TiVN (space group P3m1), neutral Ti vacancy, 27-atom cell, from the pure elements / LDA (remark: doubtful: it includes the strain energy of another functional's geometry) / formation enthalpy: 4.5 eV
Sc2FeAg (space group P4/mmm) / PET-OMat-S (machine-learned potential) / G_H: 35.38 GPa / Hill-averaged Young's modulus: 92.47 GPa / c11: 155.7 GPa / c12: 36.18 GPa / c13: 61.21 GPa / c33: 96.88 GPa
Co3Cu, (11-20) film, approximately 7 Å thick, {110} in cubic notation, with platinum replacing the outermost copper / BEEF-vdW / magnetic moment per atom: 1.3 Bohr magnetons per atom
Pb2CdI6 (space group P-31m), sheet, 1 layer / HSE06+D3 / mean distance to the closest neighbouring atom: 3.074 Å / thickness excluding van der Waals radii: 3.586 Å / unit cell dimension a: 7.822 Å